Crystal  System  Functional  Remark  Result
gas-phase ligand-exchange reaction TiF4 + AlH3 → TiHF3 + AlH2F  -  CCSD(T)//ωB97X-D3(BJ)  not checked against measurements  enthalpy change from reactants to products at 298 K 3.2 kJ/mol
the reaction SiH2Cl2* → SiH2Cl* + Cl* on Si-terminated C54-TiSi2(111) precovered with 8.8 Si per nm²  1.36 nm² cell  harmonic transition-state theory on RPBE//rev-vdW-DF2  -  300 °C reverse rate constant per site at unit coverages, log10(k/s⁻¹) 0.3; log₁₀ of the surface reaction probability per collision from the gas phase at 300 °C -14.4
gas-phase electron-impact dissociative ionization POBr3 + e⁻ → Br⁺ + POBr2 + 2e⁻  -  ωB97M-V//ωB97X-D3(BJ)  not checked against measurements  0 K thermochemical limit for the reaction 14.47 eV
SiOCH, modeled as methylated amorphous SiO2 with 2.8 Si-CH3 and 1.4 OH per nm²  reaction O-[C5H13O2Si]* + MoO2Cl2 → O-MoO2Cl* + [C5H13O2Si]Cl at a full inhibitor layer of trimethoxy(propyl)silane (bound by Si(nPr)(OMe)3 + H* → SiC5H13O2* + CH4O; 0.7 per nm²), supercell area of 1.45 nm²  r2SCAN+rVV10  one patch of a glass that a learned potential made; the slab may have a lower form  Si–Cl distance between the reacting atoms in the transition state 2.46 Å; Mo–O distance between the reacting atoms in the transition state 2.18 Å; Si–O distance between the reacting atoms in the transition state 1.85 Å; Mo–Cl distance between the reacting atoms in the transition state 2.60 Å
bare GaN(10-10)  O atom (in CH3O; bonded to C, and to Ga of the surface) of reacted MeOH (split into CH3O (on Ga) and H (on N)), coverage 1.01 per nm²  PBEsol ΔSCF on r2SCAN+rVV10 geometries  its lab check passed, but had no case like this; other products may be lower  O 1s binding energy (referenced to the vacuum level of the adsorbate-free surface, calibrated to one measured line) 535.53 eV
clean Mo(110)  full inhibitor layer of pentanenitrile (bound by BuCN → C5H8N* + ½ H2), 1.54 nm² slab cell, inhibitor loading 2.6 molecules/nm²  rev-vdW-DF2//r2SCAN+rVV10  r2SCAN+rVV10 missed its lab check on layers' densities and losses  total reaction energy of the layer divided by its number of molecules -2.81 eV; reaction energy for returning the most weakly bound molecule to the layer -2.29 eV
near-interface O vacancy with added NH, for a-HfO2 on a-In2O3  distance from interface 1 into the amorphous HfO2: 0.0 Å  TASK  one site in one model; a metastable level in HSE06; the glass itself may hold the carrier; the passivant doesn't stay bonded at the defect; its depth differs with its charge; the same calculation in HSE06 missed its lab check  (+2/+1) charge transition level above the VBM of amorphous In2O3 1.15 eV
gas-phase reaction SiI2 → SiI + I  -  CCSD(T)//PBE0-D3(BJ)  -  bond dissociation enthalpy (BDE) at 298 K 266.1 kJ/mol